Within r²SCAN+rVV10, P6/mmm YGa2(11-20) grown on Pbam Pb3O4(110) is found to have a closest atomic contact across the interface of 1.85 Å and an interface dipole of 0.49 eV.
Within r²SCAN+rVV10, I41/amd Mo2N(001) grown on F-43m NbFeSb(100) is found to have a closest atomic contact across the interface of 2.59 Å and an interface dipole of -0.04 eV.
P42/mnm RuO2(110) on Pmn21 Cu2HgSiSe4(010) was studied in r²SCAN+rVV10, where its closest atomic contact across the interface equals 1.89 Å and its interface dipole equals 0.72 eV.
Pm-3m YMg(110) grown on P63mc AlN(11-20) was studied in r²SCAN+rVV10, where its closest atomic contact across the interface equals 2.29 Å and its interface dipole equals 0.26 eV.